Calculations on GaHf$_4$Si (No. 124) with PBEsol yield a logarithmically averaged phonon energy ħω_log of 14.2 meV, a defect-free London length λ$_L$ of 66 nm, a coherence length ξ of the defect-free superconductor of 3281 nm and a λ⟨ω²⟩ of 107 meV².